Calculated properties

sinoite (Si₂N₂O), complex formed by substitutional P on the Si site and the H interstitial, charge -2, atom: N with 1 H at 1.08 Å and 2 Si at 1.68 to 1.69 Å, 1.1 Å from the defect by PBEsol ΔSCF on r2SCAN geometries (remark: such values missed their lab check) => core-level N 1s binding-energy shift (relative to the perfect crystal) -1.88 eV
Si3N4 on the polar faces of Al0.25Ga0.75N, N atom (bonded to 1 H at 1.02 Å and 3 Si at 1.79 to 1.91 Å; 3.4 Å from the defect's centre; 3.2 Å into the amorphous Si3N4 from the interface at the metal face (0001) of Al0.25Ga0.75N) at an N vacancy (charge 0; spin moment 1 μB; 3.4 Å into the amorphous Si3N4 from the interface at the metal face (0001) of Al0.25Ga0.75N) in a stack by PBEsol ΔSCF on HSE06 geometries (remark: atoms' shifts narrowly missed their lab check; one small model of the interface; the mean of any spin-split line; includes this model's interface dipole) => core-level N 1s binding-energy shift (relative to the mean line inside the Al0.25Ga0.75N without the defect) 2.25 eV
p(2×1)-O/Mo(110) (0.5 ML, threefold hollow), N atom (bonded to 2 C and Si, and to Mo of the surface; one of 2 alike) of intact adsorbed SiMe2(NMe2)2, surface coverage 0.89 nm⁻² by PBEsol ΔSCF on r2SCAN+rVV10 geometries (remark: not checked against measurements) => core-level N 1s binding-energy shift (relative to N bonded to 2 C and Si in gaseous SiMe2(NMe2)2, after adding the adsorbate-free surface's work function) 0.12 eV
junction of amorphous HfO₂ and amorphous SiO₂ between TiN(001) slabs with its oxygen content raised by 1.7 atoms per square nanometer, N atom (bonded to 5 Ti at 2.03 to 2.13 Å; 3.5 Å from the defect's centre; in the electrode's outer plane against the amorphous HfO2) at Si on Hf's site (3.4 Å into the amorphous HfO2 from the electrode's outer plane) in a stack by PBEsol ΔSCF on r2SCAN geometries (remark: atoms' shifts narrowly missed their lab check; one small model of the interface; includes a wider rearrangement of the stack) => core-level N 1s binding-energy shift (relative to the same atom without the defect) -0.24 eV, initial-state part of the N 1s shift (relative to the same atom without the defect) -0.24 eV, final-state (screening) part of the N 1s shift (relative to the same atom without the defect) 0.00 eV